the study of adsorption in HSE06 (starting from r2SCAN+U's structures) gives the (010) surface of GaAs3O6 (Cmc21) a CO adsorption energy (HSE06) of -0.09 eV. r²SCAN gives MgCa$_2$AsN (P2$_1$/m, No. 11) a volume of 20.1 Å3/atom. r²SCAN predicts that Rh7As (Fm-3m) has a mass per unit volume of 11.93 g/cm3, an energy above the convex hull of competing phases of 116 meV per atom, a cohesive energy E$_c$ of 5.20 eV/atom and a DOS at the Fermi level of 0.97 per eV per atom. r²SCAN gives Cr2Ru (Fd-3m) (remark: the magnetic order is undecided) a magnetic moment of 0.00 μ_B/atom. r2SCAN, with faces that a learned potential relaxed and DFT didn't predicts that Hf3SnO8 (P-1) has an E$_f$ (5 nm NP, from slabs relaxed by MLIP, not DFT) of -3.154 eV/atom. HSE gives HfDyF$_7$ (P2$_1$, No. 4) (remark: 4f levels left out) a calculated minimum direct band gap of 9.21 eV. HSE predicts that cubic calcium metatantalate has a calculated minimum direct band gap of 3.99 eV and a calculated E$_g$ (with SOC) of 3.87 eV. Experimentally, CaTa2O6 (phase not stated) has a band gap of 4.0 eV. r2SCAN+U gives Ba3Fe2O6 (I4/mmm) a maximum local magnetic moment of 3.72 μ_B, a μ_0M_s of 0.00 T and a ferromagnetic stabilization energy relative to the lowest competing magnetic order of -168 meV per magnetic atom.